Simulation summary

DFT (r2SCAN) gives a (011̄8)-oriented surface of TiTaReOs (R3̄m) a surface energy of 3.30 J/m2.
DFT (r2SCAN) gives a (100)-oriented surface of Be₃WN₄ (P4̄3m) a surface energy of 2.35 J/m2.
DFT (r2SCAN) predicts that a (102)-oriented surface of Zr₂CoNiGeSb (I2₁2₁2₁) (no spin) has a surface energy of 1.99 J/m2.